Task: estimate the r²SCAN result for Ba₂IrO₄ in #139 (at the lattice parameters of Sr₂IrO₄).
Answer: stiffness matrix element C13 115.9 GPa, stiffness matrix element C33 399.8 GPa, stiffness matrix element C44 30.13 GPa, polycrystalline Poisson's ratio ν (Hill average) 0.366, longitudinal sound speed in the polycrystalline material 5.699 km s⁻¹ and polycrystalline transverse sound velocity 2.621 km s⁻¹

Task: estimate the GGA-PBEsol result for ZrIr2Au in P4/mmm.
Answer: stiffness matrix element C13 199.7 GPa, stiffness matrix element C33 379.1 GPa, stiffness matrix element C44 150.6 GPa, polycrystalline Poisson's ratio ν (Hill average) 0.292, longitudinal sound speed in the polycrystalline material 4.893 km s⁻¹ and polycrystalline transverse sound velocity 2.653 km s⁻¹

Q: What does r²SCAN+D3(BJ) give for HfPt₂S₃Se₃ in #156?
A: The stiffness matrix element C13 is 19.85 GPa, the stiffness matrix element C33 is 31.61 GPa, the stiffness matrix element C44 is 19.19 GPa and the polycrystalline Poisson's ratio ν (Hill average) is 0.213.

Q: What does vdW-DF2 give for YPtP in P-6m2?
A: The stiffness matrix element C13 is 60.05 GPa, the stiffness matrix element C33 is 131.8 GPa, the stiffness matrix element C44 is 35.23 GPa, the polycrystalline Poisson's ratio ν (Hill average) is 0.360, the longitudinal sound speed in the polycrystalline material is 4.213 km s⁻¹ and the polycrystalline transverse sound velocity is 1.970 km s⁻¹.

Q: What does r²SCAN give for Mg₃Hg₃Se₂Te₄ in #156?
A: The stiffness matrix element C13 is 27.67 GPa, the stiffness matrix element C33 is 67.56 GPa, the stiffness matrix element C44 is 12.23 GPa, the polycrystalline Poisson's ratio ν (Hill average) is 0.345, the longitudinal sound speed in the polycrystalline material is 3.235 km s⁻¹ and the polycrystalline transverse sound velocity is 1.572 km s⁻¹.

Task: estimate the r²SCAN result for SrAu₂ in #191.
Answer: stiffness matrix element C13 35.03 GPa, stiffness matrix element C33 56.27 GPa, stiffness matrix element C44 21.83 GPa, polycrystalline Poisson's ratio ν (Hill average) 0.359, longitudinal sound speed in the polycrystalline material 2.818 km s⁻¹ and polycrystalline transverse sound velocity 1.323 km s⁻¹

Task: estimate the rVV10 result for NbS2 in R-3m.
Answer: stiffness matrix element C13 14.55 GPa, stiffness matrix element C33 55.06 GPa, stiffness matrix element C44 4.15 GPa and polycrystalline Poisson's ratio ν (Hill average) 0.314

Q: What does GGA-PBEsol give for Mn₂Fe₅Zn in #139 (remark: doubtful)?
A: The stiffness matrix element C13 is 146.3 GPa, the stiffness matrix element C33 is 245.3 GPa, the stiffness matrix element C44 is 151.6 GPa, the largest on-site spin moment is 2.355 μ_B, the polycrystalline Poisson's ratio ν (Hill average) is 0.267 and the longitudinal sound speed in the polycrystalline material is 6.168 km s⁻¹.